Computed values

- Ge3Si2C (Cm), neutral vacancy on the silicon sublattice (VSi) (next to 1 C), 36-atom cell, from the pure elements: PET-MAD-S 1.6 (machine-learned potential) formation energy 2.2 eV
- Zr2TaNbN4 (Pmm2), scandium on the zirconium site (ScZr) (site 1 of 2), 25% Sc: WC density of states within about 0.4 eV of the Fermi level 0.343 states/eV per atom
- Ge3Si (Cm), indium on the germanium site (InGe) (site 9 of 9), 1 in 27: r²SCAN (remark: doubtful) substitution energy 0.6 eV
- Co2NiSi6 (11-20) surface (P-3m1), 5.6 Å film: PBEsol mean distance to the nearest neighbour 2.281 Å, distance between the film's outermost nuclei 3.835 Å, shortest distance between two atoms 2.264 Å